DFT results

| compound | space group | case | theory | result |
|---|---|---|---|---|
| Zr4MgSe8 | C2/m, #12 | I-on-Se substitution (I_{Se}) (site 1 of 3), site fraction 1/16 | r²SCAN | lattice constant a 13.13 Å; lattice constant b 7.567 Å; lattice constant c 9.355 Å; mean distance from the doped site to its 4 nearest neighbours 3.062 Å; change in volume per atom 1.739 % |
| Al2NAs | P3m1, #156 | C-on-N substitution (C_{N}), site fraction 1/9 | r²SCAN | lattice constant a 3.506 Å; lattice constant c 5.970 Å; mean distance from the doped site to its 4 nearest neighbours 2.024 Å; change in volume per atom -0.234 % |